Simulation summary

We ran PBEsol on VMgSbO6 (space group Cm) (remark: doubtful: the cell and its end members may not have kept one structure) and found that its excess enthalpy over a mechanical mixture of C2/m MgV2O6 and C2/m MgSb2O6 is 21.39 meV/atom.